Calculations on Ti₈C₂N₃(110) surface (C2/m) (5.1-Å-thick slab) with r2SCAN yield a ⟨d_NN⟩ of 2.016 Å, a distance between the top and bottom atomic planes of the slab of 3.464 Å and a minimum distance between any two atoms of 1.964 Å.

Calculations on Zn_Li in lithium vanadium fluoride Li₂VF₆ (P4₂/mnm) (1/8 substitution) with r2SCAN+rVV10 (remark: doubtful: it includes the strain energy of another functional's geometry) yield a substitution energy E_sub of 1.6 eV.

With HSE06, we obtain for Mo_Sn[0] (site 1 of 2) in niobium molybdenum tin sulfide NbMoSn₂S₈ (Pmm2) (relative to the pure elements, supercell of 24 atoms) (remark: doubtful: it includes the strain energy of another functional's geometry) an E_f of -1.7 eV.

With N12, we obtain for V substituting for Sn in Cu2CoSnSe4 (I-42m) (1 in 4) a calculated E_gap (HOMO-LUMO) of 0.000 eV.

With PBEsol, we obtain for Co substituting for Fe in Mn2Fe2PtNi11 (P2/m) (1 in 4) an electronic DOS in a window of about ±0.4 eV centered on the Fermi energy of 0.982 states/eV per atom, a spin polarization near the Fermi level of -26.85 %, a net spin magnetization integrated over the cell of 38.18 μB and a largest atomic spin magnetic moment of 3.257 μB.

With MACE-MPA-0 (machine-learned potential), we obtain for Au_Ag (site 2 of 3) in intermetallic Ca₄MgAg₃ (P4/mmm) (1/12 substitution) a substitution energy E_sub of -0.9 eV.

Calculations on Li2CdTl (F-43m) with MACE-MPA-0 (machine-learned potential) yield a heat of formation of -0.2 eV per atom.

Calculations on the (100) surface of Pd3Se2 (Cmcm) (7.1 Å film) with r2SCAN yield a ⟨d_NN⟩ of 2.470 Å, a distance between the top and bottom atomic planes of the slab of 5.796 Å and a minimum distance between any two atoms of 2.449 Å.

With PBEsol, we obtain for intermetallic V₅Tl (Cmmm) a volume of 14 Å³ per atom.

With r2SCAN, we obtain for V_In[0] (site 3 of 6) in AlIn₆P₂As₅ (Cm) (relative to the pure elements, supercell of 42 atoms) (remark: doubtful) an E_f of 3.9 eV.

With r2SCAN, we obtain for intermetallic HfZn₃Al₃ (R3̄m) a heat of formation of -0.2 eV per atom.

With r2SCAN, we obtain for V_N[0] (site 2 of 4) in barium niobium nitride Ba₂NbN₃ (C2/c) (24 atoms per supercell) an average outward relaxation of the first-neighbor shell around the defect of -0.057 Å and a maximum displacement of a host atom from its unrelaxed position of 0.228 Å.

Calculations on the hafnium cobalt germanide HfCo₄Ge₆ (I4̄2m) with PBEsol yield a compression modulus of 157 GPa.

With r2SCAN, we obtain for FeB-type ZrGe(001) surface (5.4-Å-thick slab) an electronic DOS in a window of about ±0.2 eV centered on the Fermi energy of 0.514 states/eV per atom.

With HSE06, we obtain for Cs₂TeCl₄I₂(101) surface (I4/mmm) (6.3-Å-thick slab) a ⟨d_NN⟩ of 2.862 Å, a distance between the top and bottom atomic planes of the slab of 4.106 Å and a minimum distance between any two atoms of 2.552 Å.

Calculations on an atomically thin sheet of Pt₂S₃Se (P2₁/m) (2-layer) with BEEF-vdW yield an ionization potential (IP) of 5.8 eV.

With AM05, we obtain for Liᵢ[0] in lithium barium ruthenium oxide LiBa₃Ru₂O₉ (P3̄m1) (relative to the pure elements, supercell of 30 atoms) (remark: doubtful: it includes the strain energy of another functional's geometry) an E_f of -1.1 eV.

Calculations on intermetallic PtNi₅Al₆(010) surface (Cmmm) (6.2-Å-thick slab) with r2SCAN+rVV10 yield an electronic DOS in a window of about ±0.2 eV centered on the Fermi energy of 0.420 states/eV per atom.

With PBEsol, we obtain for a (001) surface slab of intermetallic MgLa₃Al (~11 Å slab cut parallel to {110} of the tetragonal parent structure, with Sm occupying the outermost La sites) a magnetic moment per atom of 1.3 μB/atom.

Calculations on Bi_Se in InAg₂BSe₄ (I4̄) (1/16 substitution) with HSE06 (remark: doubtful: differences from other cells or methods may come from unequal k-meshes, smearings or other settings) yield a largest atomic spin magnetic moment of 0.176 μB.

With HSE06, we obtain for Te substituting for Br in Ba2F2BrI (P4mm) (1 in 4) an a-axis length of 4.562 Å, a unit-cell parameter c of 8.291 Å, an average distance from the impurity site to the 8 nearest atoms of 3.538 Å and a per-atom volume change ΔV/V_0 of 2.332 %.

Calculations on a neutral Ag vacancy in La2AgSi (P21/m) (32-atom cell) with r2SCAN yield an average outward relaxation of the first-neighbor shell around the defect of 0.077 Å and a maximum displacement of a host atom from its unrelaxed position of 0.152 Å.

Calculations on intermetallic TiMo₃(010) surface (Cmmm) (11.2-Å-thick slab) with HSEsol yield a calculated E_g of 0.0 eV.

With r2SCAN, we obtain for Sn substituting for Te in Cu2ZnGeTe4 (I-4) (1 in 16) an a-axis length of 6.010 Å, a unit-cell parameter c of 12.04 Å, an average distance from the impurity site to the 4 nearest atoms of 2.623 Å and a per-atom volume change ΔV/V_0 of -0.111 %.

With vdW-DF2, we obtain for intermetallic YHfIr₂(110) surface (P4/mmm) (6.8-Å-thick slab) a surface energy σ of 1.2 J m⁻².

Calculations on intermetallic Ta₁₁Ru (Immm) with SevenNet-0 (machine-learned potential) yield a minimum optical phonon frequency ω_min at the Γ point (imaginary modes negative) of 47.96 1/cm.

With r2SCAN, we obtain for Cd_In (11-fold site) in intermetallic Cu₂In₃ (P3̄m1) (1/18 substitution) an a-axis length of 4.501 Å, a unit-cell parameter c of 5.446 Å, an average distance from the impurity site to the 11 nearest atoms of 2.962 Å and a per-atom volume change ΔV/V_0 of -0.745 %.

With r2SCAN, we obtain for Cd substituting for Ca in CaLaN4 (C2) (1 in 4) an electronic DOS in a window of about ±0.4 eV centered on the Fermi energy of 0.487 states/eV per atom.

Calculations on the (100) surface of niobium silicide Nb₂Si (I4/mcm) (12.3-Å-thick slab) with MVS yield an electronic DOS in a window of about ±0.2 eV centered on the Fermi energy of 0.800 states/eV per atom.

With r2SCAN, we obtain for Sb_Cu in NiAs-type CuSn (1/16 substitution) a substitution energy E_sub of 1.3 eV.

Calculations on the (100) surface of AlBP2 (Pmn21) (15.5 Å film) with r2SCAN+D3(BJ) yield a calculated smallest valence-to-conduction band gap at the same k-point of 1.869 eV.

With HSE06, we obtain for intermetallic ScHfCoZn(110) surface (P4mm) (9.0-Å-thick slab) an E_vac − E_F of 3.9 eV.